First-principles data

| Compound | Space group | Case | Method | Remark | Result |
|---|---|---|---|---|---|
| trigonal CaIn₂Ge₂ | P-3m1 | sodium incorporated on the calcium sublattice, 1 in 6 | WC | - | density of states N(E) averaged over approximately E_F ± 0.4 eV 0.165 states/eV per atom |
| hexagonal Sr₅As₃ | P6₃/mcm | - | AM05 | - | density of states N(E) averaged over approximately E_F ± 0.4 eV 0.268 states/eV per atom |
| LiNi2Cu9 | P-3m1 | - | r2SCAN | - | density of states N(E) averaged over approximately E_F ± 0.4 eV 0.412 states/eV per atom; isotropic shear modulus μ (Hill approximation) 52.66 GPa; Young's modulus E in the Hill approximation 141.7 GPa; ΔE_mix vs. Pm-3m LiCu₃ and Pm-3m NiCu₃ -18.79 meV per atom; Voigt-Reuss-Hill Poisson ratio ν_VRH 0.346; speed of sound (longitudinal, polycrystalline) 5.105 km s⁻¹ |
| A15 V₃Al | - | - | HISS | - | density of states N(E) averaged over approximately E_F ± 0.4 eV 0.560 states/eV per atom; spin polarization near E_F -31.71 %; max. atomic spin moment m_s 0.614 Bohr magnetons |
| trigonal ZrTi₂N₃ | P-3m1 | neutral vacant zirconium site, 48-atom cell | PBEsol | - | density of states N(E) averaged over approximately E_F ± 0.4 eV 0.357 states/eV per atom |
| orthorhombic SnGeTe₃ | Ima2 | bismuth incorporated on the tin sublattice, 1 in 6 | TASK | - | density of states N(E) averaged over approximately E_F ± 0.4 eV 0.316 states/eV per atom |
| monoclinic HfSbSe₄ | C2/m | neutral antimony-on-hafnium antisite, 36-atom cell | r2SCAN+D3(BJ) | - | density of states N(E) averaged over approximately E_F ± 0.4 eV 0.315 states/eV per atom |
| trigonal Co₁₀NiCu | P3m1 | ruthenium incorporated on the cobalt sublattice (site 2 of 10), 10% Ru | PBEsol | - | density of states N(E) averaged over approximately E_F ± 0.4 eV 1.020 states/eV per atom; spin polarization near E_F -38.56 %; net μ_spin per cell 14.31 Bohr magnetons; max. atomic spin moment m_s 1.696 Bohr magnetons |
| Sc2Ti2BiSb | I4mm | Sn substituting for Sb, 1 in 5 | r2SCAN+SOC | - | density of states N(E) averaged over approximately E_F ± 0.4 eV 1.087 states/eV per atom |
| trigonal Au₃In₄Sb₂ | P3m1 | neutral vacant gold site (next to 7 In and 1 Sb), 36-atom cell | HSE06 | - | density of states N(E) averaged over approximately E_F ± 0.4 eV 0.320 states/eV per atom |
| rhombohedral Sr₃La₃ScSe₈ | R-3m | - | OFR2 | - | density of states N(E) averaged over approximately E_F ± 0.4 eV 0.400 states/eV per atom |
| cubic TaMn₄Zn | F-43m | - | BLYP | - | density of states N(E) averaged over approximately E_F ± 0.4 eV 1.207 states/eV per atom; spin polarization near E_F 22.32 % |
| hexagonal GdAgSi | P-62m | hafnium incorporated on the gadolinium sublattice, 1 in 9 | r2SCAN | - | density of states N(E) averaged over approximately E_F ± 0.4 eV 0.224 states/eV per atom; spin polarization near E_F 28.38 %; net μ_spin per cell 56.78 Bohr magnetons; max. atomic spin moment m_s 7.125 Bohr magnetons |
| hexagonal Sc₄C₂SbP | P-6m2 | - | r2SCAN | - | density of states N(E) averaged over approximately E_F ± 0.4 eV 0.218 states/eV per atom |
| hexagonal Nb₃S₄ | P6₃/m | iron incorporated on the niobium sublattice, 1 in 12 | HSE06 | - | density of states N(E) averaged over approximately E_F ± 0.4 eV 0.257 states/eV per atom; spin polarization near E_F 2.61 %; net μ_spin per cell 2.483 Bohr magnetons; max. atomic spin moment m_s 3.267 Bohr magnetons |
| Ag5CuAl4 | Pm | neutral Ag-on-Al antisite (site 4 of 4), 40-atom cell | r2SCAN | - | density of states N(E) averaged over approximately E_F ± 0.4 eV 0.246 states/eV per atom |
| Mn5Si3-type Zr₅Si₃ | P6₃/mcm | copper incorporated on the silicon sublattice, 1 in 12 | HSE06 | - | density of states N(E) averaged over approximately E_F ± 0.4 eV 0.411 states/eV per atom |
| tetragonal Pt₄Cu₃Sn | I4/mmm | neutral vacant copper site (next to 4 Cu and 8 Pt), 32-atom cell | r2SCAN+D3(BJ)-ATM | - | density of states N(E) averaged over approximately E_F ± 0.4 eV 0.383 states/eV per atom |
| cubic MgScIrNi | F-43m | platinum incorporated on the iridium sublattice, 1 in 8 | N12 | - | density of states N(E) averaged over approximately E_F ± 0.4 eV 0.459 states/eV per atom |
| cubic YScRhNi | F-43m | zirconium incorporated on the scandium sublattice, 1 in 8 | PBEsol | - | density of states N(E) averaged over approximately E_F ± 0.4 eV 0.642 states/eV per atom |
| orthorhombic Zr₅SnGe₂ | Fmmm | gallium incorporated on the tin sublattice, 1 in 4 | r2SCAN-L | - | density of states N(E) averaged over approximately E_F ± 0.4 eV 0.974 states/eV per atom |
| orthorhombic Pd₆CuZn₂ | Fmmm | neutral hydrogen interstitial defect, 27-atom cell | PBEsol | - | density of states N(E) averaged over approximately E_F ± 0.4 eV 0.563 states/eV per atom |
| trigonal Ti₃Ta₂NbRu₆ | P-3m1 | neutral tantalum-on-ruthenium antisite (next to 4 Ta and 4 Ti), 36-atom cell | OFR2 | - | density of states N(E) averaged over approximately E_F ± 0.4 eV 0.856 states/eV per atom |
| tetragonal W₂FeB₂ | P4/mbm | selenium incorporated on the boron sublattice, 1 in 12 | r2SCAN | - | density of states N(E) averaged over approximately E_F ± 0.4 eV 0.467 states/eV per atom; spin polarization near E_F -6.36 %; net μ_spin per cell 12.81 Bohr magnetons; max. atomic spin moment m_s 2.135 Bohr magnetons |
| cubic MgRh₂ | Fd-3m | calcium incorporated on the magnesium sublattice, 1 in 8 | PBEsol | - | density of states N(E) averaged over approximately E_F ± 0.4 eV 1.001 states/eV per atom |
| orthorhombic MnFe₂Co₈Ni | Cmm2 | - | HSE12 | - | density of states N(E) averaged over approximately E_F ± 0.4 eV 0.195 states/eV per atom; spin polarization near E_F -7.98 %; max. atomic spin moment m_s 3.780 Bohr magnetons |
| tetragonal Pd₇AgSe₂ | I4/mmm | neutral vacant palladium site (12-fold site), 30-atom cell | r2SCAN | - | density of states N(E) averaged over approximately E_F ± 0.4 eV 0.610 states/eV per atom |
| orthorhombic Pt₅NiAs | Pmmm | tin incorporated on the arsenic sublattice, 1 in 4 | r2SCAN | doubtful: the cells may be in different spin or electronic states, so their differences needn't come from the stated change | density of states N(E) averaged over approximately E_F ± 0.4 eV 0.675 states/eV per atom; max. atomic spin moment m_s 1.341 Bohr magnetons |
| tetragonal Cu₂ZnAlTe₄ | I-42m | sulfur incorporated on the tellurium sublattice, 1 in 16 | PBEsol | - | density of states N(E) averaged over approximately E_F ± 0.4 eV 0.424 states/eV per atom |
| Zr6AuSn | Pm-3 | - | PBEsol | - | density of states N(E) averaged over approximately E_F ± 0.4 eV 0.829 states/eV per atom |
| tetragonal Zr₂PdZn₂ | P4/mbm | neutral zinc-on-palladium antisite, 30-atom cell | WC | - | density of states N(E) averaged over approximately E_F ± 0.4 eV 0.783 states/eV per atom |
| chromium gallium carbide MAX phase | P6₃/mmc | yttrium incorporated on the chromium sublattice, 1 in 16 | r2SCAN | doubtful | density of states N(E) averaged over approximately E_F ± 0.4 eV 0.534 states/eV per atom; spin polarization near E_F 36.15 %; net μ_spin per cell 17.2 Bohr magnetons; max. atomic spin moment m_s 2.341 Bohr magnetons |